First-principles data

* F-43m InP containing 6.1×10²⁰ cm⁻³ of Ca_In defects (3.12% of In sites), periodically arranged neutral dopants, cell fixed to the undoped r2SCAN+rVV10 one: r2SCAN (remark: the same calculation in HSE06 missed its lab check) SOC-induced change in optical effective mass (undoped host, rigid bands, same hole concentration) 7 %
* InAlP2 (space group P-4m2) in which Be replaces 3.12% of the In atoms (3.4×10²⁰ cm⁻³), ordered alloy host at its undoped r2SCAN lattice constants, with a periodic neutral impurity array: r2SCAN (remark: the same calculation in HSE06 missed its lab check) SOC-induced change in optical effective mass (undoped host, rigid bands, same hole concentration) 3 %
* GaN (P63mc) with Ti on 2.78% of the Ga sites (1.2×10²¹ cm⁻³), periodic array of neutral dopants, at the undoped r2SCAN lattice, site symmetry m: r2SCAN (remark: the same calculation in HSE06 missed its lab check; another form is close in energy, and other methods may prefer it; dopant states pin the Fermi level, so the carrier count is an estimate) spin–orbit coupling (SOC) correction to the optical mass for rigid-band filling of the pure host to the same electron density 0.0 %
* Te_P-doped InAlP2 (P-4m2) at 6.25% site fraction, 1.4×10²¹ Te/cm³, ordered alloy host at its undoped r2SCAN lattice constants, with a periodic neutral impurity array: r2SCAN (remark: the same calculation in HSE06 missed its lab check) spin–orbit coupling (SOC) correction to the optical mass for rigid-band filling of the pure host to the same electron density 1 %
* F-43m BP with [C_B] = 2.7×10²¹ cm⁻³ (6.25% of B sites), host at its undoped r2SCAN lattice constants, with an ordered array of neutral impurities: r2SCAN (remark: the same calculation in HSE06 missed its lab check) spin–orbit coupling (SOC) correction to the optical mass for rigid-band filling of the pure host to the same electron density 0.0 %
* F-43m AlP containing 3.8×10²⁰ cm⁻³ of Te_P defects (1.56% of P sites), host at its undoped r2SCAN lattice constants, with an ordered array of neutral impurities: r2SCAN (remark: the same calculation in HSE06 missed its lab check) spin–orbit coupling (SOC) correction to the optical mass for rigid-band filling of the pure host to the same electron density 0.0 %